* SiH2I2 adsorbate on a clean TiO2(101) substrate (anatase phase), coverage 0.86 per nm², reacted: split into SiH2I (on O and Ti) and I (on Ti), 1 I-Si bond opened: ωB97M-V//r2SCAN+rVV10 (remark: not checked against measurements; other products may be lower) adsorption energy of the reacted state relative to the gas-phase molecule (negative if exothermic) -1.67 eV